Simulation summary

ordered Hg$_{0.25}$Mg$_{0.75}$S (space group Cm, No. 8) | SevenNet-0 (machine-learned potential) | min. optical phonon freq. at Γ (imag. as negative) 47.46 cm⁻¹
Sb$_2$O$_2$ClBr, 2D sheet | PBEsol | lattice parameter a 3.757 Å | unit-cell parameter b 7.506 Å | mean NN distance 2.499 Å | thickness d from the bottommost to the topmost atom 5.576 Å | shortest O–X distance (X in the first shell) 2.235 Å | longest O bond length in the first coordination shell 2.249 Å
GaAl$_4$PAs$_4$ (space group R3m, No. 160), -2% biaxial strain in the (0001) plane | PET-OMat-S+D3(BJ) (machine-learned potential) | strain-induced change in total energy 9.439 meV atom⁻¹ | average in-plane stress (tensile positive) -3.494 GPa
Pb5STe4 (space group I4/mmm) | PBE | m$_h$* (harmonic average over directions) 0.142 m_0 | G$_{VRH}$ 23.38 GPa | Hill Young's modulus E$_H$ 58.55 GPa | C11 70.21 GPa | C12 40.53 GPa